Computed values

With r2SCAN+rVV10, we obtain for a surface F atom (bonded to 2 Ti; 0.6 Å below the surface's top heavy atom; one of 6 alike) of F-terminated rutile TiO2(110) (terminal F: 5.2 nm⁻², bridging F: 5.2 nm⁻²) (remark: one of several forms of this termination; the surface is metastable, as it has a lower form) a r(F-Ti) of 1.97 angstrom.